Simulation summary

polar Pca2₁ Hf0.5Zr0.5O2 containing Sr on 3.12% of cation sites together with compensating O-site vacancies on 1.56% of O sites, (001) film, 0% epitaxial strain, one Zr16Hf15SrO63 SQS supercell | r2SCAN+rVV10 | average bond length of Sr: 2.440 angstrom